{"compound": "rhombohedral Cl₆NiPt", "space_group": "R-3", "method": "GGA-PBEsol", "lowest zone-centre optic mode frequency (negative when imaginary) [cm⁻¹]": 101.3}
{"compound": "trigonal discandium carbide", "space_group": "P-3m1", "system": "-0.5% biaxial strain parallel to (0001)", "method": "WC", "lowest zone-centre optic mode frequency (negative when imaginary) [cm⁻¹]": 210.4}
{"compound": "tetragonal Ca₃S₄Sr", "space_group": "P4/mmm", "method": "r²SCAN+D3(BJ)", "lowest zone-centre optic mode frequency (negative when imaginary) [cm⁻¹]": 75.90, "average electronic part of the relative permittivity": 4.538, "long-wavelength refractive index n∞ averaged over polarisation directions": 2.130, "signed birefringence (nε − nω)": 0.002}
{"compound": "Al3As2Sb", "space_group": "Cmc21", "method": "GGA-PBEsol", "lowest zone-centre optic mode frequency (negative when imaginary) [cm⁻¹]": 45.51}
{"compound": "D022 Ni₃V", "system": "+1.5% biaxial strain parallel to (001)", "method": "r2SCAN meta-GGA", "lowest zone-centre optic mode frequency (negative when imaginary) [cm⁻¹]": 207.9}
{"compound": "BaRh2Sb", "space_group": "R-3m", "method": "HSE06 hybrid DFT", "lowest zone-centre optic mode frequency (negative when imaginary) [cm⁻¹]": 53.59}
{"compound": "tetragonal LuSbSr", "space_group": "I4/mmm", "method": "MACE-MPA-0 (machine-learned potential)", "lowest zone-centre optic mode frequency (negative when imaginary) [cm⁻¹]": 53.90}
{"compound": "VMo3Cu4Al4", "space_group": "I4mm", "system": "at 16 GPa", "method": "MACE-MPA-0 (machine-learned potential)", "lowest zone-centre optic mode frequency (negative when imaginary) [cm⁻¹]": -35.89}
{"compound": "monoclinic AsGe₃NbTa", "space_group": "Cm", "method": "GGA-PBEsol", "lowest zone-centre optic mode frequency (negative when imaginary) [cm⁻¹]": 88.74}
{"compound": "cubic AsLiRhY", "space_group": "F-43m", "system": "with the lattice vectors of LiYRhSb", "method": "GGA-PBEsol", "lowest zone-centre optic mode frequency (negative when imaginary) [cm⁻¹]": 84.74}
{"compound": "cubic CdPd₇", "space_group": "Fm-3m", "method": "HSE06 hybrid DFT", "lowest zone-centre optic mode frequency (negative when imaginary) [cm⁻¹]": 91.34}
{"compound": "orthorhombic AlZr", "space_group": "Cmcm", "system": "with the lattice vectors of ZrSi", "method": "r2SCAN meta-GGA", "lowest zone-centre optic mode frequency (negative when imaginary) [cm⁻¹]": 147.3}